Compound & Symmetry & Case & Functional & Result & measured \\
\hline
Cu2H & C2/m & - & DFT-r2SCAN & length of lattice vector a 4.517 Å; cell parameter along the b axis 2.610 Å; unit-cell edge length c 4.599 Å & - \\
hcp Pt & P63/mmc, no. 194 & (11-20) surface plane, 5.5 Å thick layer & DFT-PBE & workfunction 5.60 eV & Pt (phase not stated): work function = 5.7 eV (typical value) \\